Computed values

According to r²SCAN, O7 S1 Te1 Th1 (No. 14) has an effective mass of electrons of 4.80 m0.

According to r²SCAN, CsBC2F8 (P21/m) has an E_form of -2.16 eV/atom.

According to r²SCAN+rVV10, Ba2 In1 P1 Pb1 (No. 11) has a mean Bader atomic volume of barium of 31.4 Å³, a mean Bader atomic volume of indium of 32.0 Å³, a mean Bader atomic volume of lead of 52.5 Å³ and a mean Bader atomic volume of phosphorus of 37.6 Å³.

At the r²SCAN level, K2Tl(HF2)F4 (P-1) shows a shortest H–F distance of 1.13 angstrom, a shortest Tl–F distance of 2.11 angstrom and a shortest K–F distance of 2.59 angstrom.